{"compound": "orthorhombic Li2HfTeO6", "space_group": "No. 34", "method": "r2SCAN+rVV10", "volume [Å³/atom]": 11.1}
{"compound": "orthorhombic YNiCoO4", "space_group": "No. 62", "method": "r2SCAN+U", "volume [Å³/atom]": 10.5}
{"compound": "Th5Pt4Cd", "space_group": "Pbam", "method": "r2SCAN", "largest atomic moment [μB]": 0.10, "magnetisation [T]": 0.03, "size of the spin polarisation at Fermi level [%]": 7}
{"compound": "ZnWS4", "space_group": "I-4", "method": "r2SCAN+rVV10", "magnetic moment [μB/atom]": 0.00}
{"compound": "Ti4CO2", "space_group": "C2/m", "method": "r2SCAN+rVV10", "volume [Å³/atom]": 10.9}
{"compound": "monoclinic NaCdInSb2(001) surface", "space_group": "No. 10", "method": "r2SCAN+rVV10", "surface energy [J/m2]": 0.38}
{"compound": "orthorhombic CoPt2", "space_group": "No. 71", "method": "r2SCAN", "magnetic moment [μB/atom]": 0.92}
{"compound": "rhombohedral BaLaSn2N3", "space_group": "No. 166", "method": "r2SCAN", "magnetic moment [μB/atom]": 0.00}
{"compound": "Mg2CdBi2", "space_group": "P-3m1", "method": "r2SCAN+rVV10", "bulk modulus [GPa]": 43}
{"compound": "triclinic Zn3O2S", "space_group": "No. 1", "method": "r2SCAN+rVV10", "density [g/cm³]": 5.11, "energy above competing phases [meV/atom]": 39, "cohesive energy [eV/atom]": 3.70}
{"compound": "tetragonal Y5N4", "space_group": "No. 87", "method": "r2SCAN", "calculated band gap [eV]": 0.00}
{"compound": "Mn2Te2Se", "space_group": "Cmcm", "method": "r2SCAN+rVV10", "density [g/cm³]": 6.03, "energy above competing phases [meV/atom]": 197, "cohesive energy [eV/atom]": 3.35, "states at Fermi level [per eV per atom]": 0.27}